DFT results

* tetragonal Mn3Ge5As6 (I-4): GGA-PBE ΔE_f 0.1 eV/atom
* RuTeSe (Pmn21): r2SCAN meta-GGA θ_D^el 374.9 K